DFT-PBEsol gives SrNiSi2 (space group R-3m) a product of resistivity and electron mean free path, averaged over directions of 16.64 10⁻¹⁶ Ω m², an ab-plane ρ × λ of 14.30 10⁻¹⁶ Ω m², a ρ × λ parallel to the c axis of 24.74 10⁻¹⁶ Ω m², a Poisson's ratio ν_H in the Hill approximation of 0.251, a polycrystalline longitudinal sound velocity of 5.865 km s⁻¹ and an isotropic aggregate V_S of 3.380 km s⁻¹.